Computed values

When La4HfZrRu2As4O4 (I-42m) is calculated with MACE-MPA-0 (machine-learned potential), the G_Hill is 41.02 GPa, the modulus of elasticity (Hill average) is 108.2 GPa, the highest Gamma-point phonon wavenumber of the calculated cell is 501.4 cm-1, the mixing energy relative to La2ZrRuAs2O2 and La2HfRuAs2O2 in the P-4m2 structure is -0.350 meV atom⁻¹, the Poisson's ratio from the Hill-averaged bulk and shear moduli is 0.319 and the longitudinal acoustic velocity (polycrystalline average) is 4.518 km s⁻¹.

When the Hf-Ta-Zr-V compound Hf3Ta3Zr2V (R3, No. 146) is calculated with DFT (r2SCAN), the power reflection coefficient at 589 nm is 54.45 %, the refractive index at 589 nm is 2.483, the imaginary part of the refractive index at 589 nm is 3.110, the refractive index at 193 nm is 1.307 and the imaginary part of the refractive index at 193 nm is 2.510.

We ran rev-vdW-DF2 on the (101) surface of rutile WO2 (P42/mnm) (4.7 Å film) and found that its electronic density of states near the Fermi level (within about 0.2 eV) is 0.330 states/eV per atom.

When a slab cut parallel to the (010) plane of Mg-In-Sn compound MgIn3Sn2 (about 14 Å thick (on the ordered crystal's own axes), with Sb for the outermost Sn) is calculated with TM (remark: doubtful), the electronic density of states near the Fermi level (within about 0.2 eV) is 0.386 states/eV per atom.

We ran DFT (r2SCAN) on the point defect Au(Pt) in Pt (I4/mmm, No. 139) (1 in 32) and found that its cell length a is 3.383 Å, its cell length c is 2.716 Å, its average distance from the dopant site to its 10 nearest neighbors is 2.765 Å and its relative change in mean atomic volume is 0.415 %.

When AuGa2 (Fm-3m) is calculated with DFT (PBEsol), the formation energy is -0.28 eV atom⁻¹.

When the neutral point defect Vac(Ge) (next to 1 C) in SnGe2C (P-6m2, No. 187) (32-atom cell, from the pure elements) is calculated with r2SCAN+D3(BJ), the ΔE_f is 1.98 eV.

When the point defect Sn(Ti) in Rb2TiF5 (rubidium titanium fluoride) (P4/mmm, No. 123) (1 in 4) is calculated with DFT (PBEsol), the electronic density of states near the Fermi level (within about 0.4 eV) is 0.246 states/eV per atom, the spin polarization ratio near the Fermi energy is 93.61 %, the net μ_spin per cell is 2 μB and the largest on-site spin moment is 0.569 μB.

We ran DFT (PBEsol) on Hg2Zn3Se4Te (Imm2, No. 44) and found that its V/N is 26.0 Å³ per atom.

When the point defect Cd(Ga) in V4GaC2 (vanadium gallium carbide) (Cmcm, No. 63) (1 in 6) is calculated with optPBE-vdW, the electronic density of states near the Fermi level (within about 0.4 eV) is 0.659 states/eV per atom.

When the point defect B(N) in Ti2ZnN MAX phase (1 in 8) is calculated with DFT (r2SCAN), the electronic density of states near the Fermi level (within about 0.4 eV) is 0.517 states/eV per atom.

We ran SevenNet-0 (machine-learned potential) on Sr3PdP4 (strontium palladium phosphide) (Immm, No. 71) and found that its lowest Γ-point phonon frequency excluding acoustic modes (imaginary reported as negative) is -32.62 cm-1.

When the Pt-Zn-Al compound Pt6Zn8Al (R-3, No. 148) is calculated with PET-OMAD-S (machine-learned potential) (remark: without LO-TO splitting), the highest Γ-point phonon frequency is 344 cm-1.

When the (001) facet of Rb-Au-Sn compound Rb3AuSn4 (Pmmn, No. 59) (13.1 Å film) is calculated with DFT (r2SCAN), the conduction band minimum below the vacuum level is 2.95 eV.

We ran r2SCAN+D3(BJ) on P substituting for O (5-fold site) in Mg6ZrO8 (Fm-3m) (1 in 32) and found that its energy of substitution is 7.43 eV.

We ran DFT (r2SCAN) on Tl3OAt (P6_3/mmc, No. 194) and found that its directional harmonic mean hole mass ⟨1/m_h*⟩⁻¹ is 0.404 m0.